First-principles data

* GaPSe4 [I-4], (001) in-plane biaxial strain of -3.6%, no out-of-plane cell relaxation: revPBE+D3(BJ) (remark: doubtful: it relaxed to a cell whose proportions differ from the given one's by over 8%) calculated band gap 0.79 eV
* VSi3C4 [P3m1], keeping the NbSi3C4 lattice: r²SCAN calculated band gap 0.00 eV
* SnGe3Si12 [R3m], -1.5% biaxial strain in the (0001) plane: r²SCAN calculated band gap 0.00 eV
* Hf3CN2 [P-3m1], +0.8% biaxial strain parallel to (0001): GGA-PBE calculated band gap 0.00 eV